DFT results

InMg2SrGe (space group I4mm), Mg_In^{×}, 25-atom cell, from the pure elements
functional: GGA-PBEsol
defect formation energy: 0.64 eV

Cu2Ni3La (space group P6/mmm), V_Cu^{×}, 36-atom cell, from the pure elements
functional: HSE
remark: doubtful: it includes the strain energy of another functional's geometry
defect formation energy: 0.67 eV

GaMgSrGe2 (space group I-4m2), V_Ge^{×}, 25-atom cell, from the pure elements
functional: HSE
remark: doubtful: it includes the strain energy of another functional's geometry
defect formation energy: 0.18 eV

Cd5PbS3Se3 (space group Cm), V_S^{×} (next to 4 Cd), 36-atom cell, from the pure elements
functional: vdW-DF3-opt1
defect formation energy: 2.60 eV

Mo4W2Ta (space group I4mm), Ta_W^{×} (8-fold site), 35-atom cell, from the pure elements
functional: PET-OMAD-S (machine-learned potential)
defect formation energy: -0.45 eV

GaIn4As4Sb (space group Imm2), Ga_In^{×} (site 1 of 4), 30-atom cell, from the pure elements
functional: DFT-LDA
remark: doubtful: it includes the strain energy of another functional's geometry
defect formation energy: -0.03 eV

InGa6AlSb8 (space group P1), neutral Ga vacancy (site 5 of 6), 32-atom cell, from the pure elements
functional: HSE
remark: doubtful: it includes the strain energy of another functional's geometry
defect formation energy: 3.04 eV

Y2SrF8 (space group P4/mmm), Y_i^{×}, 33-atom cell, from the pure elements
functional: GGA-PBEsol
defect formation energy: 2.58 eV

MoTa2Ti6 (space group P-3), V_Ta^{×}, 27-atom cell, from the pure elements
functional: GGA-PBEsol
defect formation energy: 1.40 eV

Co7Ti4Ge6 (space group Im-3m), V_Co^{×} (4-fold site), 34-atom cell, from the pure elements
functional: GGA-PBEsol
defect formation energy: 1.74 eV

ScAgSe2 (space group P-421m), neutral Sc vacancy, 32-atom cell, from the pure elements
functional: BEEF-vdW
defect formation energy: 5.35 eV

Sc4S3 (space group Cmmm), V_S^{×} (site 1 of 2), 28-atom cell, Sc-rich
functional: HSE
remark: doubtful: it includes the strain energy of another functional's geometry
defect formation energy: 0.72 eV